4H-SiC with SiO2 films on its polar faces (model 4), C atom (bonded to 3 C at 1.51 to 1.53 Å; 0.8 Å from the defect's centre; 1.2 Å into the 4H-SiC from the interface at the Si face (0001) of 4H-SiC) at a regular C-C bond (charge +2; 1.2 Å into the 4H-SiC from the interface at the Si face (0001) of 4H-SiC) in a stack
functional: HSE06
remark: one small model of the interface; a bond of the stack has broken
carbon partial atomic charge (IAO scheme, ground state): 0.24 e